We ran HSE06@PBE on CaO<sub>3</sub>Zr(11-20) surface (space group P3m1) (7.1 Å film) and found that its calculated band gap is 4.80 eV.